DFT results

Q: What does SCAN+rVV10 give for Y3AgZn3Si2 [P-62m]?
A: The near-Fermi-level density of states (DOS, window half-width ≈ 0.2 eV) is 0.234 states/eV per atom.

Q: What does WC give for SrFeCoSi2 [I-4m2] (+2.25% biaxial strain in the (001) plane)?
A: The near-Fermi-level density of states (DOS, window half-width ≈ 0.2 eV) is 0.576 states/eV per atom.

Task: estimate the DFT-HSE06 result for ordered Hf0.5Ti0.5C [Pmmn, no. 59].
Answer: near-Fermi-level density of states (DOS, window half-width ≈ 0.2 eV) 0.086 states/eV per atom

Task: estimate the DFT-r2SCAN result for Zn2Ni4La [I4/mmm, no. 139].
Answer: near-Fermi-level density of states (DOS, window half-width ≈ 0.2 eV) 0.679 states/eV per atom

Task: estimate the M06-SX result for IrLiIn2 [Fm-3m] (on the lattice of IrRhIn2).
Answer: near-Fermi-level density of states (DOS, window half-width ≈ 0.2 eV) 0.264 states/eV per atom and mean Fermi speed 12.46 10⁵ m/s

Q: What does vdW-DF-cx give for Cu2PtMn [I4/mmm, no. 139]?
A: The near-Fermi-level density of states (DOS, window half-width ≈ 0.2 eV) is 0.421 states/eV per atom, the mean Fermi speed is 5.804 10⁵ m/s, the spin polarization P close to the Fermi level is -16.19 % and the largest single-site spin moment (m_max) is 3.655 μ_B.

Task: estimate the rev-vdW-DF2 result for Ni5SbTe2 [I4/mmm] (at 2 GPa).
Answer: near-Fermi-level density of states (DOS, window half-width ≈ 0.2 eV) 0.709 states/eV per atom

Task: estimate the DFT-PBEsol result for V4S3O3 [C2, no. 5].
Answer: near-Fermi-level density of states (DOS, window half-width ≈ 0.2 eV) 0.736 states/eV per atom and spin polarization P close to the Fermi level 88.44 %